Task: estimate the r2SCAN+rVV10 result for ordered SnSe₀.₅S₀.₅ in R3m, no. 160.
Answer: modulus of rigidity 17 GPa and Young's modulus (Y) 43 GPa